First-principles data

Compound & System & Theory & Remark & Hf 4f7/2 binding energy (referenced to the vacuum level of the adsorbate-free surface, calibrated to one measured line) [eV] \\
\hline
bare, unpassivated (-111) surface of the monoclinic polymorph of HfO2 & surface Hf atom (bonded to 6 O, and to F of the adsorbate; 1.1 Å below the adsorbate-free surface's top heavy atom) beside intact adsorbed CHF3, adsorbed at a surface density of 0.76 × 10¹⁴ per cm² & r²SCAN ΔSCF on r²SCAN+rVV10 geometries & its lab check passed, but had no case like this; its calibration, in a metal, may not carry over; less sure for a transition metal in a compound & 21.86 \\